Task: estimate the GGA-PBE result for HfZrO4 (space group I41/a) (+3% shear strain between [110] and [001]).
Answer: calculated direct band gap 4.400 eV

Q: What does GGA-PBE give for Ge<sub>2</sub>As<sub>2</sub>Te<sub>5</sub> (space group P-3m1, #164) (-2% (0001) biaxial strain)?
A: The calculated direct band gap is 0.436 eV.

Task: estimate the HSE06@PBE result for Na2TaNbO6 (space group C2).
Answer: calculated direct band gap 5.980 eV

Q: What does AM05 give for 4H-SiC (+4.5% (0001) biaxial strain)?
A: The calculated direct band gap is 3.002 eV.
When unstrained SiC (3C, F-43m) is measured, the smallest direct gap is 6.0 eV (298 K).

Q: What does LDA give for B1 InN (at 10 GPa)?
A: The calculated direct band gap is 1.638 eV.
As measured, InN (P63mc) at ambient pressure has a band gap of 0.7 eV (300 K, direct).

Q: What does LDA+SOC give for MoSTe (space group R3m) (+3.6% biaxial strain in the (0001) plane) (remark: doubtful: the gap is so narrow that the bands may be crossed or inverted)?
A: The calculated direct band gap is 1.040 eV.

Task: estimate the r²SCAN result for LaYSc<sub>2</sub>O<sub>6</sub> (space group P-3m1, #164).
Answer: calculated direct band gap 3.703 eV

Q: What does GW (G0W0 from PBE) give for BeTe (space group F-43m, #216)?
A: The calculated direct band gap is 4.689 eV.
In experiments on it, the smallest direct gap is 4.1 eV (zinc blende, 300 K, optical reflection).